Calculated properties

formula, space group, method, heat of formation [eV atom⁻¹]
TiCr3Ni12, No. 123, r2SCAN, -0.09
Sc11Mg9Zn4, No. 65, r2SCAN, -0.14
CsAg3Cd4F12, No. 204, r2SCAN, -2.11
Ag2CuGeS4, Pmn21, r2SCAN, -0.28
YIr2Al2, No. 129, r2SCAN, -0.99
RbTlSbF5, No. 63, r2SCAN, -2.53
Y2Pd3AgGe4, No. 115, r2SCAN, -0.69
Tl4SmDy3S8, R-3m, r²SCAN+rVV10, -1.73